Computed values

- Rh2B (space group Pnma, no. 62), r2SCAN structure, axes b < a < c: LAK + Boltzmann transport with a constant relaxation time (remark: the same calculation in r2SCAN missed its lab check on Hall coefficients for a constant mean free path; a component's sign depends on the scattering that is assumed) initial slope dρ_H/dB of the ordinary Hall resistivity for B ∥ a at 295 K (negative if electron-like) -1.04 ×10⁻¹⁰ m³/C, ordinary Hall coefficient for B ∥ b and ωcτ ≪ 1 at 295 K (RH < 0 for electrons) -2.69 ×10⁻¹⁰ m³/C, weak-field ordinary Hall constant at 295 K for a c-axis field (positive if hole-like) 1.45 ×10⁻¹⁰ m³/C, ordinary Hall effect (OHE) coefficient averaged over orientations at 295 K (weak field, negative for electrons) -0.760 ×10⁻¹⁰ m³/C
- LiSr2Ge3 (space group Pnnm, no. 58), r2SCAN structure, axes c < a < b: r2SCAN + Boltzmann transport with a constant mean free path (remark: this method missed its lab check; so anisotropic that a polycrystal's value can lie far from the mean; numerically unsure, as it hardly conducts in one direction) initial slope dρ_H/dB of the ordinary Hall resistivity for B ∥ a at 295 K (negative if electron-like) 2.06 ×10⁻¹⁰ m³/C, ordinary Hall coefficient for B ∥ b and ωcτ ≪ 1 at 295 K (RH < 0 for electrons) 16.2 ×10⁻¹⁰ m³/C, weak-field ordinary Hall constant at 295 K for a c-axis field (positive if hole-like) 29.7 ×10⁻¹⁰ m³/C, ordinary Hall effect (OHE) coefficient averaged over orientations at 295 K (weak field, negative for electrons) 16.0 ×10⁻¹⁰ m³/C